When the (100) facet of LaPt2Zn2 intermetallic (space group I4/mmm, #139) (8.0 Å film) is calculated with PET-OMAD-S (machine-learned potential), the surface energy γ is 1.15 J/m².

When the (10-10) facet of YbNiAl intermetallic (space group P-62m, #189) (5.7 Å film) is calculated with BEEF-vdW (remark: doubtful: it includes the strain energy of another functional's geometry), the surface energy γ is 1.10 J/m².

We ran PBEsol on the (001) surface of NaIn2I3 (space group Immm) (21.5 Å film) and found that its valence band maximum below the vacuum level is 4.73 eV.

When the (110) surface of MgLa3Al2 (space group P4/mmm) (10.6 Å film) is calculated with HSE06, the WF is 2.88 eV.

We ran PET-OMAD-S (machine-learned potential) on Ti3Mo2Si3C8 (space group P3m1) and found that its Voigt–Reuss–Hill shear modulus is 65.65 GPa, its Young's modulus (Voigt–Reuss–Hill average) is 176.5 GPa, its elastic constant C11 is 300.1 GPa, its elastic constant C12 is 124.2 GPa, its elastic constant C13 is 122.8 GPa and its elastic constant C33 is 367.0 GPa.

When a film with its surfaces parallel to the (110) planes of LaNi3Zn2 intermetallic (about 12 Å thick (on the ordered crystal's own axes), with Cu for the outermost Ni) is calculated with r2SCAN, the electronic DOS in a window of about ±0.2 eV centered on the Fermi energy is 0.454 states/eV per atom.

We ran r2SCAN-L on the (10-11) facet of Ni2CuAl4 intermetallic (space group R-3m, #166) (10.4 Å film) and found that its WF is 4.36 eV.

When the (100) surface of TaIrO4 (space group C2/m) (17.8 Å film) is calculated with HSE06, the surface energy γ is 1.62 J/m².

When Rb2Na2Cu2SbP (space group Pm, #6) is calculated with r2SCANh (remark: doubtful: it includes the strain energy of another functional's geometry), the mixing energy relative to RbNaCuP and RbNaCuSb in the P21/m structure is 2.247 meV per atom.

We ran rVV10 on a sheet of AgBrCl (space group Cm) (1 layer) (remark: doubtful) and found that its WF is 6.44 eV.

We ran optPBE-vdW on the (100) facet of BaIr2In5 intermetallic (space group Immm, #71) (10.9 Å film) and found that its electronic DOS in a window of about ±0.2 eV centered on the Fermi energy is 0.566 states/eV per atom.

We ran PBEsol on a vanadium-for-titanium substitution in Hf5TiN6 (hafnium titanium nitride) (space group P-6m2, #187) (1 in 4) and found that its electronic DOS in a window of about ±0.4 eV centered on the Fermi energy is 0.269 states/eV per atom.

When Ba4SrAu2O8 (space group I4/mmm) is calculated with LDA, the calculated energy gap is 1.13 eV.

When the (101) facet of FePt5Zn4 intermetallic (space group P4/mmm, #123) (11.1 Å film) is calculated with HSE12, the electronic DOS in a window of about ±0.2 eV centered on the Fermi energy is 0.202 states/eV per atom, the spin polarisation in the vicinity of the Fermi level is -5.70 % and the maximum atom-resolved spin moment is 3.545 μB.

When ScIr2In intermetallic (space group Fm-3m, #225) is calculated with TM, the electronic DOS in a window of about ±0.4 eV centered on the Fermi energy is 0.320 states/eV per atom.

When the GaAl2PSb2 (100) surface (space group Imm2, #44) (6.3 Å film) is calculated with GW (G₀W₀@r2SCAN), the calculated E_g^dir is 1.595 eV.